Q: What does HSE06-D3(BJ)//r2SCAN+rVV10 give for the etch step (*O)SiF3 + FNO(g) → *ONO + SiF4(g) (FNO breaking the last Si-O back bond; once the site has reacted with 1 HF) on (0001)-oriented α-quartz (SiO₂) with surface fluorine at an areal density of 9.7 atoms/nm² (computational cell spanning 1.44 nm² in the surface plane) (remark: not checked against measurements)?
A: The adsorption energy before reaction (negative if bound) is -0.15 eV, the reaction energy (from the separated reactants to the separated products) is -0.07 eV, the reaction energy (from the separated reactants to the adsorbed products, before desorption) is -0.26 eV and the desorption energy of the gaseous product is 0.18 eV.

Task: estimate the rev-vdW-DF2//r2SCAN+rVV10 result for the reaction Hf-N-H* + Si2Cl6 → Hf-N-Si(SiCl3)Cl2* + HCl (next cycle's ligand exchange; following N-H* + HfCl4 → N-HfCl3* + HCl and then N-HfCl3* + NH3 → N-HfCl2(NH2)* + HCl and then N-HfCl2(NH2)* + NH3 → N-HfCl(NH2)2* + HCl and then N-HfCl(NH2)2* + NH3 → N-Hf(NH2)3* + HCl; the grafted Hf is bonded to one N and two NH2 of the surface; SiCl3 = trichlorosilyl) on β-Si3N4(0001) with 6.0 NH2 and 6.0 NH per nm² (1.50 nm² cell) (remark: not checked against measurements).
Answer: adsorption energy before reaction (negative if bound) -1.59 eV, reaction energy (from the separated reactants to the separated products) -0.51 eV and reaction energy (from the separated reactants to the separated products, at the best site found) -1.14 eV

Task: estimate the HSE06-D3(BJ)//r2SCAN+rVV10 result for the reaction O-H* + SiHCl3 → O-SiHCl2* + HCl (first ligand exchange) on amorphous InGaZnO4 with 6.9 OH per nm² (1.16 nm² cell) (remark: not checked against measurements; includes a rearrangement of the surface; one patch of a glass that a learned potential made; other bonds change too).
Answer: adsorption energy before reaction (negative if bound) -1.35 eV

Task: estimate the r2SCAN+rVV10 result for the reaction N-H* + MoO2Cl2 → N-MoO2Cl* + HCl (first ligand exchange) on mixed NH₂- and H-terminated Si(100)-(2×1), one of each on every dimer, NH₂ all on one side of the dimer row (cell cross-section 1.18 nm² parallel to the surface) (remark: not checked against measurements).
Answer: adsorption energy before reaction (negative if bound) -1.19 eV, reaction energy (from the separated reactants to the separated products) -0.01 eV, reaction energy (from the separated reactants to the adsorbed products, before desorption) -0.92 eV and desorption energy of the gaseous product 0.91 eV

Task: estimate the rev-vdW-DF2//r2SCAN+rVV10 result for the etch step (*Ge)2(*GeF)GeF + HF(g) → (*Ge)(*GeF)GeF2 + *GeH (HF breaking the Ge-Ge back bond) on F/Ge(100)-(2×1) with F-Ge-Ge-F dimers (computational cell spanning 1.28 nm² in the surface plane) (remark: not checked against measurements).
Answer: adsorption energy before reaction (negative if bound) -0.49 eV and reaction energy (from the separated reactants to the product) 0.24 eV

Task: estimate the ωB97M-V//r2SCAN+rVV10 result for the reaction O-Zr(C5H5)(NMe2)2* + H2O → O-Zr(C5H5)(NMe2)(OH)* + HNMe2 (co-reactant's ligand exchange; following O-H* + ZrCp(NMe2)3 → O-Zr(C5H5)(NMe2)2* + HNMe2; the grafted Zr is bonded to two O of the surface) on hydroxylated monoclinic-phase ZrO₂ (1̄11), bridging OH site density 4.5 per nm² (cell cross-section 1.33 nm² parallel to the surface) (remark: not checked against measurements).
Answer: adsorption energy before reaction (negative if bound) -1.14 eV, reaction energy (from the separated reactants to the separated products) -1.05 eV and reaction energy (from the separated reactants to the adsorbed products, before desorption) -0.22 eV

Q: What does ωB97M-V//r2SCAN+rVV10 give for the etch step *Hf + *OH + HF(g) → *Hf-F + H2O(g) (HF turning OH into H2O; once the site has reacted with 1 HF) on clean (1̄11)-oriented slab of monoclinic HfO₂ (simulation cell with a 1.31 nm² cross-section parallel to the surface) (remark: not checked against measurements)?
A: The adsorption energy before reaction (negative if bound) is -0.72 eV, the reaction energy (from the separated reactants to the separated products) is -0.35 eV, the reaction energy (from the separated reactants to the adsorbed products, before desorption) is -1.05 eV and the desorption energy of the gaseous product is 0.70 eV.

Task: estimate the r2SCAN+rVV10 result for the reaction PH3(g) → PH2* + H* (dissociative adsorption; PH2 goes to the Si atom and H to the Ge atom) at the two atoms of one dimer (bare Si and bare Ge) on unpassivated, adsorbate-free Si(001) surface, 2×1 (cell cross-section 2.36 nm² parallel to the surface) (remark: not checked against measurements).
Answer: adsorption energy before reaction (negative if bound) -1.36 eV and reaction energy (from the separated reactants to the product) -1.95 eV

Task: estimate the RPBE//r2SCAN+rVV10 result for the reaction O-H* + MoO2Cl2 → O-MoO2Cl* + HCl (first ligand exchange) on AlN(101̄0) with OH on every surface Al and H on every surface N, one per atom (cell cross-section 0.93 nm² parallel to the surface) (remark: not checked against measurements).
Answer: adsorption energy before reaction (negative if bound) 0.04 eV, reaction energy (from the separated reactants to the separated products) 0.31 eV, reaction energy (from the separated reactants to the separated products, at the best site found) 0.22 eV, reaction energy (from the separated reactants to the adsorbed products, before desorption) 0.48 eV and desorption energy of the gaseous product -0.17 eV

Q: What does RPBE//r2SCAN+rVV10 give for the reaction NH3(g) → NH2* + H* (dissociative adsorption; NH2 goes to the Si atom and H to the C atom) at an atom of a step's edge and the lower terrace's nearest (bare C and bare Si) on 4H-SiC(0001) with bilayer-height steps and H termination away from the reaction site (cell cross-section 2.62 nm² parallel to the surface) (remark: not checked against measurements)?
A: The adsorption energy before reaction (negative if bound) is -0.02 eV and the reaction energy (from the separated reactants to the product) is -3.30 eV.

Task: estimate the ωB97M-V//r2SCAN+rVV10 result for the reaction GaCl(g) + H* → GaHCl* (insertion in a surface bond) at a surface Ga atom on H-covered GaN(0001) (H on three top atoms in four, 1.05 nm² cell) (remark: not checked against measurements).
Answer: adsorption energy before reaction (negative if bound) -1.72 eV and reaction energy (from the separated reactants to the product) -1.63 eV

Q: What does HSE06-D3(BJ)//r2SCAN+rVV10 give for the reaction OH* + CF3COOH → O2CCF3* + H2O (surface group's replacement) on hydroxylated anatase TiO₂(001) with 4.7 terminal OH/nm² (cell cross-section 1.28 nm² parallel to the surface) (remark: not checked against measurements)?
A: The adsorption energy before reaction (negative if bound) is -0.92 eV, the reaction energy (from the separated reactants to the separated products) is 0.04 eV, the reaction energy (from the separated reactants to the separated products, at the best site found) is -0.10 eV, the reaction energy (from the separated reactants to the adsorbed products, before desorption) is -0.69 eV and the desorption energy of the gaseous product is 0.74 eV.

Q: What does rev-vdW-DF2//r2SCAN+rVV10 give for the reaction Si2H6(g) → Si2H5* + H* (dissociative adsorption) at the two atoms of one dimer (bare Si and bare Si) on clean Si(001)-(2×1) with one subsurface As atom just below the reaction site (cell cross-section 2.36 nm² parallel to the surface) (remark: not checked against measurements)?
A: The adsorption energy before reaction (negative if bound) is -0.57 eV and the reaction energy (from the separated reactants to the product) is -2.12 eV.

Task: estimate the r2SCAN+rVV10 result for the reaction O-H* + MoCl5 → O-MoCl4* + HCl (first ligand exchange) on OH-terminated α-Al₂O₃(0001) with a bridging-OH coverage of 15.3 per nm² (cell cross-section 1.37 nm² parallel to the surface) (remark: not checked against measurements).
Answer: adsorption energy before reaction (negative if bound) -1.27 eV, reaction energy (from the separated reactants to the separated products) -1.19 eV, reaction energy (from the separated reactants to the separated products, at the best site found) -1.25 eV, reaction energy (from the separated reactants to the adsorbed products, before desorption) -1.66 eV and desorption energy of the gaseous product 0.47 eV